Y3Ag [P4/mmm] was studied in DFT (r2SCAN), where its heat of formation equals -0.12 eV atom⁻¹.
K2MgRh2O6 [R-3] was studied in DFT (r2SCAN), where its heat of formation equals -1.51 eV atom⁻¹.
Within r2SCAN+rVV10, Rb3CeEr2S6 [C2/m] is found to have a heat of formation of -2.16 eV atom⁻¹.
Within DFT (r2SCAN), SrLaGa [Pnma] is found to have a heat of formation of -0.45 eV atom⁻¹.
BaCu4Al8 [I4/mmm] was studied in DFT (r2SCAN), where its heat of formation equals -0.21 eV atom⁻¹.
PtGeBi [P213] was studied in DFT (r2SCAN), where its heat of formation equals -0.24 eV atom⁻¹.
SrS2 (strontium disulfide) [Immm] was studied in r2SCAN+rVV10, where its heat of formation equals -1.58 eV atom⁻¹.
Pt2NiAl [Fm-3m] was studied in DFT (r2SCAN), where its heat of formation equals -0.63 eV atom⁻¹.